Computed values

Task: estimate the GGA-PBEsol result for Mn substituting for V in CsV2S2O (P4/mmm) (1 in 8).
Answer: density of electronic states g(E) within roughly 0.4 eV on either side of the Fermi level 0.390 states/eV per atom, spin polarisation in the vicinity of the Fermi level 7.29 %, cell spin magnetic moment 1.992 μB and largest on-site spin moment 3.356 μB

Task: estimate the GGA-PBEsol result for the (010) surface of Sn5S6 (C2/m, #12) (film thickness 16.9 Å).
Answer: γ_surf 0.52 J m⁻²

Q: What does HSE give for GaZnNO (Pmc21, #26)?
A: The computed minimum direct energy gap is 2.668 eV.

Q: What does rVV10 give for a sheet of CrGa2S4 (P-3m1) (1 layer)?
A: The vacuum work function is 3.89 eV.